{"formula": "amorphous HfO2 surface bearing 6.7 OH groups per nm²", "case": "(cyclopentadienyl)tris(dimethylamido)hafnium adsorbed on a full inhibitor layer of 1-octanethiol (bound by OctSH + OH* → C8H17S* + H2O; 4.2 per nm²), 1.19 nm² supercell, gas pressure 10 Pa", "xc": "transition-state theory on HSE06-D3(BJ)//r²SCAN+rVV10", "remark": "not checked against measurements; one patch of a glass that a learned potential made; with estimated vibrations", "log10(equilibrium coverage) of the molecularly adsorbed species at 250 °C, as a fraction of sites and with reactions neglected": -9.7}
{"formula": "bare TiN(100)", "case": "Mo(CO)6 adsorbed, 1.16 nm² cell, gas at 10 Pa", "xc": "transition-state theory on rev-vdW-DF2//r²SCAN+rVV10", "remark": "not checked against measurements", "log10(equilibrium coverage) of the molecularly adsorbed species at 250 °C, as a fraction of sites and with reactions neglected": -5.2}